{"compound": "In₃Al₂GaP₆", "space_group": "C2/m", "method": "DFT-LDA", "remark": "doubtful: it includes the strain energy of another functional's geometry", "ΔH_mix relative to InAlP₂ (R3̄m) and InGaP₂ (R3̄m) [meV/atom]": 1.286}